Q: What does optB88-vdW//rev-vdW-DF2 give for N(CH$_3$)$_2$ transfer from adsorbed Al(N(CH$_3$)$_2$)2F to the Al-terminated Al$_3$Ti(110) surface to leave adsorbed Al(N(CH$_3$)$_2$)F (remark: this method puts whole depositions too far uphill)?
A: The reaction energy with each species adsorbed separately is 0.18 eV.

Q: What does rev-vdW-DF2//r2SCAN+rVV10 give for the reaction O-H* + MoO2(acac)2 → O-MoO(OH)(acac)2* (MoO2(acac)2 = bis(acetylacetonato)dioxomolybdenum) on beta-Si$_3$N$_4$ (0001) with 6.0 OH and 6.0 NH groups per nm² (1.50 nm² periodic slab model) (remark: r2SCAN+rVV10 missed its lab check on barriers; a higher saddle may lie on the way; an unconfirmed saddle; the slab has a lower form)?
A: The activation barrier from the adsorbed state is 1.24 eV and the TS energy relative to separated reactants is 0.03 eV.

Q: What does r2SCAN+rVV10 give for the band of the antisymmetric deformation of CH3 bonded to N (4 modes per cell) at the reacting site before the step O-H* + O-SiMe2(NMe2)* → (O)2SiMe2* + HNMe2 (earlier: SiMe2(NMe2)2 binds at O-H and loses NMe2 as HNMe2) on amorphous SiO$_2$ with 4.1 OH/nm² (slab model with a cell area of 1.5 nm²) (remark: not checked against measurements; one small patch, and a learned potential made the glass)?
A: The out-of-plane IR intensity per cell is 7.3 km/mol.

Task: estimate the HSE06 on r2SCAN+rVV10 geometries result for HfO$_2$ + 25 at.% Ti (cation basis), orthorhombic Pbca, antipolar (stress-free, Hf$_{24}$Ti$_8$O$_{64}$ SQS supercell, one configuration) (remark: not checked against measurements).
Answer: energy above the polar orthorhombic phase (Pca2_1) -0.1 meV per formula unit